{"compound": "wz-GaN with Hf and compensating vacancies on 18.8% and 6.25% of the cation lattice sites, respectively", "system": "zero stress, one Ga36Hf9N48 special quasirandom structure (SQS), single-domain", "method": "PBEsol", "remark": "not checked against measurements", "elastic constant C11 [GPa]": 266, "elastic constant C12 [GPa]": 120, "elastic constant C13 [GPa]": 102, "elastic constant C33 [GPa]": 204, "elastic constant C44 [GPa]": 70}
{"compound": "bare Cu(111) surface relative to amorphous TiO2 with 4.1 OH nm⁻²", "system": "initial uptake of tetraisopropoxohafnium with no inhibitor, at 10 Pa precursor", "method": "transition-state theory on rev-vdW-DF2//r2SCAN+rVV10 (no better than guessing on published processes)", "remark": "this method missed its lab check on sticking probabilities; first steps on ideal surfaces, not a film's selectivity; one patch of a glass that a learned potential made; the limits are for a further step that takes 1 s or no time; this approach missed its lab check on selectivity; uptake on Cu(111) may be too high; uptake on TiO2 may be too high", "lower limit of log10 of the uptake rate on Cu(111) over that on TiO2 (150 °C)": -2.8, "lower limit of log10 of the uptake rate on Cu(111) over that on TiO2 (250 °C)": -3.8, "lower limit of log10 of the uptake rate on Cu(111) over that on TiO2 (350 °C)": -4.4, "upper limit of log10 of the uptake rate on Cu(111) over that on TiO2 (150 °C)": 0.0, "upper limit of log10 of the uptake rate on Cu(111) over that on TiO2 (250 °C)": -0.7, "upper limit of log10 of the uptake rate on Cu(111) over that on TiO2 (350 °C)": -1.7}
{"compound": "CHCHCCO(a) → CHCHC(a) + CO(a) on the iridium (111) surface", "method": "rev-vdW-DF2", "remark": "this method missed its lab check", "activation barrier from the adsorbed reactant [eV]": 0.33}
{"compound": "amorphous phase of Al2O3", "system": "reaction Al-O + H2 → Al-H + H-O of one molecule with one Al-O bond, for one representative 1.79 Å Al–O bond, attacked Al coordinated by 5 O, leaving O by 3 Al, at 121° and 129° to the breaking bond", "method": "rev-vdW-DF2 on r2SCAN+rVV10 geometries", "remark": "barely checked against measurements; a learned potential made the glass; probably about 0.2 eV too low, to judge by coupled cluster on molecules; the search is unsure in glasses with a metal; includes the molecule's move from another atom, where it may react more easily; the attacked bond doesn't fully break; a higher saddle may lie on the way", "activation barrier (from the molecule's lowest state beside the bond) [eV]": 1.65}